{"formula": "monoclinic HfO2", "sg": "P21/c", "case": "Sr on Hf's site next to Ta on Hf's site, charge -1, atom: Ta with 7 O at 1.90 to 2.25 Å, part of the defect", "xc": "PBEsol ΔSCF on r²SCAN geometries", "remark": "such values missed their lab check, which had only other elements; the frozen core may make Ta's shifts 10 to 20% too large", "core-level Ta 4f binding-energy shift (relative to Ta on Hf's site at charge +1) [eV]": -0.62}
{"formula": "ordered Hf0.5Zr0.5O2", "sg": "No. 7", "case": "Ta-Y pair (Ta_Hf–Y_Zr), polar orthorhombic phase, Hf and Zr in alternate (001) planes, charge 0, atom: Ta with 7 O at 1.93 to 2.26 Å, part of the defect", "xc": "PBEsol ΔSCF on r²SCAN geometries", "remark": "such values missed their lab check, which had only other elements; the frozen core may make Ta's shifts 10 to 20% too large", "core-level Ta 4f binding-energy shift (relative to Ta on Hf's site at charge +1) [eV]": -0.22}
{"formula": "2H-WS2", "sg": "P63/mmc", "case": "N on S's site next to Ta on W's site, 2H polytype, at the measured lattice, charge 0, atom: Ta with 1 N at 2.03 Å and 5 S at 2.45 to 2.48 Å, part of the defect", "xc": "PBEsol ΔSCF on r²SCAN geometries", "remark": "such values missed their lab check, which had only other elements; the frozen core may make Ta's shifts 10 to 20% too large", "core-level Ta 4f binding-energy shift (relative to Ta on W's site at charge -1) [eV]": 0.40}